Simulation summary

compound, symmetry, theory, remark, bulk modulus [GPa]
trigonal ZrVSe2Te2, P3m1, rVV10, -, 32
rhombohedral GaAlAsSb, R3m, PET-OMat-S (machine-learned potential), -, 53
In2HfN2, R-3m, rVV10, -, 50
rhombohedral LuInC3N6, R3, HSE06, -, 61
ScRuNiIn, F-43m, MACE-MPA-0 (machine-learned potential), -, 139
MoRh2Zn, P4/mmm, vdW-DF2, -, 161
MgHgS2, P3m1, PET-OMAD-S (machine-learned potential), -, 57
tetragonal BaAgGa6, P4/mmm, PBEsol, -, 62
monoclinic SnV2O6, C2/c, PBEsol, -, 104
cubic Ba3MgSe4, Pm-3m, vdW-DF3-opt1, -, 43
orthorhombic La3Y3Al2C2, Fmmm, PBEsol, -, 68
monoclinic Tl4SiGe3P4, Cm, PBEsol, -, 58
tetragonal CoPt3, I4/mmm, EAM (force field), -, 286
NbIrSi, F-43m, r2SCAN, -, 219
HfSi4C5, P3m1, GFN1-xTB (tight binding), doubtful: the cell is unstable against strain in DFT, 170
monoclinic MgPbSn4Se6, P2/m, PBEsol, -, 56
PbBiO2F, P21/m, PBEsol, -, 54
tetragonal Li2BeSnS4, I-4, PBEsol, -, 46
tetragonal Rb2CsTcO4, I-4, PBEsol, -, 27
cubic YRhPtZn, F-43m, SevenNet-0 (machine-learned potential), doubtful: the cell is unstable against strain in DFT, 128
tetragonal ScAgSe2, P-42_1m, PET-OMAD-S (machine-learned potential), -, 62
tetragonal LiSrSb, P4/nmm, PET-OMat-S (machine-learned potential), -, 33
orthorhombic FeGa2, Fddd, SOGGA, -, 165
orthorhombic Ca2Y2AgAuTe6, Amm2, PBEsol, -, 44
rhombohedral Pb5SSe2Te2, R-3m, PET-OMat-S (machine-learned potential), -, 43
monoclinic ZrSiP2, Pm, PET-OMAD-S (machine-learned potential), -, 116
CdHg3ZnTe5, R3m, PBEsol, -, 43
hexagonal ZrPd2Ga, P6_3/mmc, PBEsol, -, 165
tetragonal WRu2Pd, P4/mmm, SevenNet-0 (machine-learned potential), -, 301
monoclinic TlIn4Br3I2, C2/m, PBEsol, -, 16
orthorhombic titanium orthosilicate (TiSiO4), Pmc2_1, PBEsol, -, 28
LaYGaGe, Amm2, MACE-MPA-0 (machine-learned potential), -, 61